First-principles data

GaAs in F-43m, slip by 1/6[11-2] on (111), in the glide set, with 2×10²⁰ free electrons per cm³
functional: HSE06 on r2SCAN geometries
remark: not checked against measurements
unstable stacking fault energy γ_usf with relaxation only normal to the slip plane: 1341 mJ/m²
generalized stacking fault energy (GSFE) at the end of the slip path, relaxed only normal to the fault plane: 45.1 mJ/m²

an O vacancy in amorphous In-Ga-Zn oxide (In:Ga:Zn = 1:3:6), 154-atom sample no. 6, Fermi level at the conduction band minimum, against ½O2
functional: DD-PBE0
remark: a learned potential made the glass; not checked against measurements; corrected for the glass's own relaxation
formation energy of the most stable site plus percolation barrier for migration, charge +2: 4.65 eV

germanium in No. 227, O interstitial at the 90° Shockley partial dislocation, Burgers vector 1/6⟨112⟩, line along ⟨110⟩, glide plane (111), core structure: glide set, with the double-period reconstruction, one defect per 16.1 Å of line
functional: HSE06 on r2SCAN geometries
remark: not checked against measurements; an electronic state is unsure
equilibrium charge state q at the dislocation core for EF = E_VBM + Eg/2: 0.00 e
most stable charge state in the bulk with the Fermi level at mid-gap: 0.00 e

atomic Cl adsorbed on bare β-Si₃N₄(0001), coverage 0.67 per nm²
functional: r2SCAN+rVV10
remark: the surface is metastable, as it has a lower form
Bader net charge on the adsorbed molecule or its fragments: -0.77 e
change in vacuum level on adsorption: 0.15 eV
size of the Hirshfeld-partitioned spin moment on the adsorbed species: 0.01 Bohr magnetons

Si0.5Ge0.5(100), with OH on each dimer's Si and H on its Ge, on alternate sides of the row, reaction BuSH → SBu* + H* (by S-H scission, opening one of the surface's Si-Ge bonds; BuSH = butanethiol), 1.22 nm² cell
functional: rev-vdW-DF2//r2SCAN+rVV10
remark: not checked against measurements; one random arrangement of the alloy
ΔE, separated reactants → adsorbed products: -0.70 eV

isolated system of one neutral chlorine atom and one neutral molybdenum atom, lowest electronic state found, relative to the separate atoms
functional: scalar-relativistic LDA
remark: not checked against measurements
potential energy of interaction with the atoms 0.6 Å apart: 750.7 eV
potential energy of interaction with the atoms 0.7 Å apart: 460.3 eV
potential energy of interaction with the atoms 0.8 Å apart: 288.5 eV
potential energy of interaction with the atoms 0.9 Å apart: 179.3 eV
potential energy of interaction with the atoms 1 Å apart: 111.1 eV
potential energy of interaction with the atoms 1.1 Å apart: 70.49 eV

atomic N adsorbed on 4H-SiC(0001), with one H on each top Si atom, coverage 1.02 per nm², reacted: NH (with H from the surface, on Si)
functional: rev-vdW-DF2//r2SCAN+rVV10
remark: not checked against measurements; other products may be lower
reactive adsorption energy from the gas (negative if exothermic): -3.80 eV

one Ru atom on free-standing pristine monolayer h-BN
functional: RPBE on r2SCAN+rVV10 geometries
remark: the same calculation in r2SCAN+rVV10 missed its lab check
E_sheet + E_free atom − E_sheet+atom at the most stable site: 0.34 eV

amorphous SiO₂ surface with an OH density of 4.1 nm⁻², reaction OH* + Si(OH)(OtBu)3 → C12H27O4Si* + H2O (Si(OH)(OtBu)3 = tris(tert-butoxy)(hydroxy)silane), 1.45 nm² cell
functional: rev-vdW-DF2//r2SCAN+rVV10
remark: r2SCAN+rVV10 missed its lab check on barriers; one patch of a glass that a learned potential made; the slab has a lower form
energy barrier with respect to the adsorbed state: 1.49 eV
energy of the transition state with respect to the separated reactants: 0.05 eV

o-hafnium oxide in No. 29, interstitial Cu atom (Cuᵢ), in the growth that favours it most, with chemical potentials relative to the elements of 0 eV for Cu
functional: r2SCAN with HSE06 band edges
remark: a lower state may be missing; not checked against measurements
formation energy at the VBM for charge state +3: -2.03 eV
formation energy at the VBM for charge state +2: -1.37 eV
formation energy at the VBM for charge state +1: 0.62 eV
formation energy at the VBM for charge state 0: 5.54 eV
formation energy at the VBM for charge state -1: 9.85 eV
formation energy for EF in the middle of the band gap: 3.66 eV

a-InGaZnO₄ cooled at a rate of 3 × 10¹² K/s, O atom (bonded to 1 In and 2 Zn at 1.87 to 2.09 Å), defect-free, quenched sample 5
functional: LAK on r2SCAN geometries
remark: such values missed their lab check; a learned potential made the glass
¹⁷O quadrupole coupling C_Q (eQV_zz/h): 4.58 MHz

Si(111), with one H on each top Si atom, etch step (*Si)GeH(OH)2 → *Si(OH) + GeH(OH)(g) (GeH(OH) leaving), 1.15 nm² cell
functional: r2SCAN+rVV10
zero-point correction to the activation barrier: -0.03 eV
zero-point correction to the reaction energy (to the separated products): -0.07 eV

PH₃* → PH₂* + H* on Rh(211)
functional: r2SCAN+rVV10//rev-vdW-DF2
remark: the same calculation in rev-vdW-DF2 missed its lab check; the saddle is mainly another motion than the bond's breaking; the slab's lower magnetic state isn't used
activation energy from the adsorbed reactant: 0.04 eV
apparent activation energy relative to the gas-phase reactant: -1.91 eV

W(110) (clean surface), C atom (in C2H5Zn; bonded to 2 H, C and Zn) of reacted ZnEt2 (split into C2H5Zn (on W) and C2H5 (on W)), coverage 0.88 per nm²
functional: r2SCAN ΔSCF on r2SCAN+rVV10 geometries
remark: its lab check passed, but had no case like this; other products may be lower
BE(C 1s) relative to the Fermi edge with single-line experimental calibration: 283.12 eV

In-Zn-O in the amorphous phase (In:Zn at. ratio 1:5), O atom (bonded to 4 Zn; 3.72 Å from the defect) at interstitial H (charge -1; as a hydroxyl; nearest metals Zn at 2.4 Å, Zn at 2.5 Å, Zn at 2.5 Å, Zn at 2.5 Å and Zn at 2.6 Å)
functional: r²SCAN
remark: such values missed their lab check; a learned potential made the glass; it may ionize in a larger cell; metals trap two of the electrons, and in HSE06 such forms are almost never as stable as charge +1
¹⁷O quadrupole coupling C_Q (eQV_zz/h): 2.64 MHz
EFG asymmetry parameter η: 0.40

C interstitial solute at the 22° (10 -9 -1 7)/(5 -11 6 7) asymmetric GB in hcp-Ru, site ranked 2 of 101 from the most stable by a learned potential, 0.84 solute atoms per nm²
functional: r²SCAN
remark: not checked against measurements; the solute changed the boundary's structure; includes a gain of the host's own
energy change on moving the solute from its most stable site in bulk Ru to this site (negative if bound): -1.80 eV